Computed values

| Formula | Space group | Method | Absorption of a small sphere in water (400 to 700 nm) [μm²/μm³] | Absorption of a small sphere in water (700 to 1350 nm) [μm²/μm³] |
|---|---|---|---|---|
| NbNi2TeSe2 | P21/m | r2SCAN+rVV10 | 12 | 5.1 |
| ZnTa3C2 | P63/mmc, #194 | r2SCAN meta-GGA | 12 | 3.6 |
| Cr2WV | P4/mmm, #123 | r2SCAN meta-GGA | 7.7 | 4.5 |
| CaYAgZn | P4mm | r2SCAN meta-GGA | 31 | 5.8 |
| Ni2DyGe2 | I4/mmm, #139 | r2SCAN meta-GGA | 20 | 8.5 |
| Ba3Ag4Ge4 | Immm | r2SCAN meta-GGA | 20 | 9.7 |
| Pt2MgB | P6222, #180 | r2SCAN meta-GGA | 20 | 6.5 |
| PtNi3Ca2As4 | P-4m2, #115 | r2SCAN meta-GGA | 25 | 5.6 |
| Cr2CuSe4 | Fd-3m, #227 | r2SCAN meta-GGA | 11 | 8.9 |
| Sn4Pt3IrSc2 | P-4m2, #115 | r2SCAN meta-GGA | 16 | 4.7 |
| CaPd3In2 | P63/mmc | r2SCAN meta-GGA | 31 | 4.4 |
| Zn5AuCa6 | Cmmm, #65 | r2SCAN meta-GGA | 38 | 4.4 |
| HfPt2Cu | Pmmn | r2SCAN meta-GGA | 13 | 5.0 |
| Al3CuIrNiZr3 | P-6, #174 | r2SCAN meta-GGA | 14 | 3.4 |
| Cu15Pd2La2 | R-3m, #166 | r2SCAN meta-GGA | 17 | 4.3 |
| Zr5BN4 | I4/m, #87 | r2SCAN meta-GGA | 29 | 7.9 |